Calculated properties

Formula, Case, Method, Remark, Result
"Si(110), with one H on each top Si atom", "reaction Ge2H6 → GeH2(GeH3)* + H* (opening one of the surface's Si-Si bonds), 1.25 nm² cell, gas at 10 Pa", transition-state theory on rev-vdW-DF2//r2SCAN+rVV10, this method missed its lab check on sticking probabilities; a higher saddle may lie on the way; other bonds change too, "Arrhenius activation energy of the reaction from the adsorbed state (250 °C) 2.19 eV; log10 of the rate constant of the reaction from the adsorbed state in s⁻¹ (250 °C) -9.2; log10 of the reverse rate constant in s⁻¹ (250 °C) 0.1; log10 of the forward rate per site in s⁻¹, ignoring the reverse reaction (250 °C) -18.8"
clean (0001) surface of ruthenium, "reaction Ru(acac)3 → C15H20O6Ru* + H* (by C-H scission; Ru(acac)3 = tris(acetylacetonato)ruthenium) at a full inhibitor layer of acetic acid (bound by AcOH → C2H3O2* + ½ H2; 7.6 per nm²), less one molecule per cell,, cell footprint 1.57 nm², gas pressure set to 10 Pa", transition-state theory on rev-vdW-DF2//r2SCAN+rVV10, not checked against measurements; with estimated vibrations, Arrhenius activation energy of the reaction from the adsorbed state (250 °C) 1.20 eV; log10 of the rate constant of the reaction from the adsorbed state in s⁻¹ (250 °C) -2.5; log10 of the reverse rate constant in s⁻¹ (250 °C) 9.3; log10 of the reaction probability per collision (250 °C) -14.2
clean (111) surface of copper, "reaction Ru(EtCp)2 → C14H17Ru* + H* (by C-H scission; Ru(EtCp)2 = bis(ethylcyclopentadienyl)ruthenium) at a full inhibitor layer of octylphosphonic acid (bound by OctPO3H2 → PC8H18O3* + ½ H2; 5.4 per nm²), less one molecule per cell,, cell footprint 1.48 nm², gas pressure set to 10 Pa", transition-state theory on rev-vdW-DF2//r2SCAN+rVV10, "not checked against measurements; from a constrained structure, not a true saddle; the inhibitors move aside, over an unknown barrier; the reference layer relaxed to a lower form; with estimated vibrations", Arrhenius activation energy of the reaction from the adsorbed state (250 °C) 3.69 eV; log10 of the rate constant of the reaction from the adsorbed state in s⁻¹ (250 °C) -21.6; log10 of the reaction probability per collision (250 °C) -36.9
"Si₀.₅Ge₀.₅(100):OH,H with OH on Si and H on Ge in each dimer, alternating sides along the row", "reaction O-H* + MoF6 → O-MoF5* + HF, cell footprint 1.22 nm², gas pressure set to 10 Pa", transition-state theory on optB88-vdW//r2SCAN+rVV10, r2SCAN+rVV10 missed its lab check on sticking probabilities; an electron probably moves on adsorption; one random arrangement of the alloy, Arrhenius activation energy of the reaction from the adsorbed state (250 °C) 0.53 eV; log10 of the rate constant of the reaction from the adsorbed state in s⁻¹ (250 °C) 5.9
"Co native oxide surface model: wurtzite CoO(0001), 5.7 OH/nm², all bridging", "reaction Ru(EtCp)2 → C14H17Ru* + H* (by C-H scission, and then H2O leaves to the gas; Ru(EtCp)2 = bis(ethylcyclopentadienyl)ruthenium) at a full inhibitor layer of (dimethylamino)trimethylsilane (bound by SiMe3(NMe2) + H* → SiC3H9* + C2H7N; 2.8 per nm²), cell footprint 1.40 nm², gas pressure set to 10 Pa", transition-state theory on HSE06-D3(BJ)//r2SCAN+rVV10, "not checked against measurements; from a constrained structure, not a true saddle; the highest top is that of the by-product's leaving; the true top may be higher; with estimated vibrations", Arrhenius activation energy of the reaction from the adsorbed state (250 °C) 2.96 eV; log10 of the rate constant of the reaction from the adsorbed state in s⁻¹ (250 °C) -15.4; log10 of the reaction probability per collision (250 °C) -28.4
clean CoSi₂(111) terminated by a Si-Co-Si trilayer, "reaction MoCl5 → MoCl4* + Cl* at a full inhibitor layer of butanethiol (bound by BuSH → C4H9S* + H*; 3.6 per nm²), cell footprint 1.10 nm², gas pressure set to 10 Pa", transition-state theory on rev-vdW-DF2//r2SCAN+rVV10, "not checked against measurements; each molecule is taken to wait as the bound ion; from a constrained structure, not a true saddle; the adsorbed precursor is ionized, so this holds only at about one per cell; with estimated vibrations", "Arrhenius activation energy of the reaction from the adsorbed state (400 °C) 0.35 eV; log10 of the rate constant of the reaction from the adsorbed state in s⁻¹ (400 °C) 8.6; log10 of the forward rate per site in s⁻¹, ignoring the reverse reaction (400 °C) 4.1"
"Mo(110), with half a layer of O in threefold hollows (2×1)", "reaction [C4H9S]* + Ru(tmm)(CO)3 → [C4H9S]Ru(tmm)(CO)2* + CO (Ru(tmm)(CO)3 = tricarbonyl(trimethylenemethane)ruthenium) at a full inhibitor layer of butanethiol (bound by BuSH → C4H9S* + ½ H2; 5.0 per nm²), less one molecule per cell,, 1.82 nm² cell, gas at 10 Pa", transition-state theory on rev-vdW-DF2//r2SCAN+rVV10, not checked against measurements; a higher saddle may lie on the way; an unconfirmed saddle; the reference layer relaxed to a lower form; with estimated vibrations, Arrhenius activation energy of the reaction from the adsorbed state (250 °C) 2.30 eV; log10 of the rate constant of the reaction from the adsorbed state in s⁻¹ (250 °C) -9.7; log10 of the reverse rate constant in s⁻¹ (250 °C) 9.0; log10 of the reaction probability per collision (250 °C) -24.6
"TiN(111) surface with a full O monolayer at bulk-continuation N sites, one in three O present as O-H", "reaction O-H* + Hf(MeCp)2Me(OMe) → O-Hf(MeCp)2(OMe)* + CH4 (Hf(MeCp)2Me(OMe) = methoxo(methyl)bis(methylcyclopentadienyl)hafnium), cell footprint 1.62 nm², gas pressure set to 10 Pa", transition-state theory on r2SCAN+rVV10, this method missed its lab check on sticking probabilities; a lower path may exist, Arrhenius activation energy of the reaction from the adsorbed state (250 °C) 0.95 eV; log10 of the prefactor of the reaction from the adsorbed state in s⁻¹ (250 °C) 12.4; log10 of the rate constant of the reaction from the adsorbed state in s⁻¹ (250 °C) 3.3; log10 of the reverse rate constant in s⁻¹ (250 °C) -5.0; log10 of the reaction probability per collision (250 °C) -5.0